Calculated properties

When Al on Hf's site next to a vacancy of O in monoclinic HfO2 in P21/c (on the O site with 3 Hf neighbours at a mean 2.08 Å, net spin 1 μB at charge 0 and 0 μB at charge -1, in a metastable form at charge -1) is calculated with DFT (r2SCAN) (remark: such energies were too low in their lab check), the vertical photoionization energy (electron release from charge -1) is 1.52 eV.
We ran DFT (r2SCAN) on O(i) in ordered Hf0.5Zr0.5O2 in Pc (net spin 1 μB at charge +1 and 0 μB at charge 0) (remark: one charge is never the lowest (negative U); the host also self-traps holes; such energies were too low in their lab check) and found that its vertical photoionization energy (hole release from charge +1) is 1.17 eV.